First-principles data

GGA-PBEsol gives AlRh4Mg3 (P4/mmm) an elastic constant C33 of 208.6 GPa, an elastic constant C44 of 89.37 GPa, a Poisson's ratio (Hill average) of 0.272, a longitudinal speed of sound in a polycrystal of 5.743 km/s, a transverse speed of sound in a polycrystal of 3.214 km/s and an elastic Debye temperature of 439.7 K. GGA-PBEsol gives AcCsSSe (R3m) an elastic constant C33 of 54.60 GPa, an elastic constant C44 of 11.09 GPa, a Poisson's ratio (Hill average) of 0.295, a longitudinal speed of sound in a polycrystal of 3.088 km/s, a transverse speed of sound in a polycrystal of 1.664 km/s and an elastic Debye temperature of 168.2 K. LDA predicts that AlGaPbTe4 (P4/nbm) has an elastic constant C33 of 80.51 GPa, an elastic constant C44 of 21.15 GPa, a Poisson's ratio (Hill average) of 0.279, a longitudinal speed of sound in a polycrystal of 3.035 km/s, a transverse speed of sound in a polycrystal of 1.680 km/s and an elastic Debye temperature of 178.6 K. GGA-PBEsol predicts that Lu5In (P4/mmm) has an elastic constant C33 of 79.20 GPa, an elastic constant C44 of 50.74 GPa, a Poisson's ratio (Hill average) of 0.235, a longitudinal speed of sound in a polycrystal of 3.075 km/s, a transverse speed of sound in a polycrystal of 1.809 km/s and an elastic Debye temperature of 200.8 K. GGA-PBEsol predicts that HgZr2ScN (P4/mmm) has an elastic constant C33 of 254.4 GPa, an elastic constant C44 of 87.17 GPa, a Poisson's ratio (Hill average) of 0.261, a longitudinal speed of sound in a polycrystal of 5.539 km/s, a transverse speed of sound in a polycrystal of 3.150 km/s and an elastic Debye temperature of 402.9 K. GGA-PBEsol gives GaPtCa2N (P4/mmm) an elastic constant C33 of 250.4 GPa, an elastic constant C44 of 43.30 GPa, a Poisson's ratio (Hill average) of 0.301, a longitudinal speed of sound in a polycrystal of 4.395 km/s, a transverse speed of sound in a polycrystal of 2.345 km/s and an elastic Debye temperature of 293.5 K. GGA-PBEsol predicts that CuNiCaSi (P63mc) has an elastic constant C33 of 111.6 GPa, an elastic constant C44 of 24.68 GPa, a Poisson's ratio (Hill average) of 0.270, a longitudinal speed of sound in a polycrystal of 5.495 km/s, a transverse speed of sound in a polycrystal of 3.084 km/s and an elastic Debye temperature of 398.2 K. rVV10 predicts that TiMo3S4Te4 (P3m1) has an elastic constant C33 of 51.63 GPa, an elastic constant C44 of 10.27 GPa and a Poisson's ratio (Hill average) of 0.296.